Computed values

monoclinic ZrO<sub>2</sub> (P2<sub>1</sub>/c), interstitial Pd atom (Pd<sub>i</sub>) | r²SCAN with HSE06 band edges (remark: a lower state may be missing; less sure for a partly filled d or f shell; an unsure finite-size correction; the carriers may be the host's own; a charge may not be stable; the host's gap may be too narrow) | charge-state transition level (4+/3+) referenced to the VBM 0.46 eV | charge-state transition level (4+/3+) under the CBM 4.75 eV
Si, Fe–Ga complex (Fe<sub>i</sub>–Ga<sub>Si</sub>), charge 0, spin 3/2, about C3v symmetry, nucleus: Si with 4 Si at 2.34 to 2.39 Å and 1 Fe at 2.45 Å, 2.45 Å from the atom with the most spin, mean of 3 alike | DFT-HSE06 (remark: the isotropic part lacks core polarization) | weakest principal silicon-29 hyperfine coupling -0.21 MHz | ²⁹Si hyperfine parameter A<sub>2</sub> (principal values ordered by magnitude) -3.00 MHz | largest-magnitude principal value of the ²⁹Si hyperfine tensor -3.36 MHz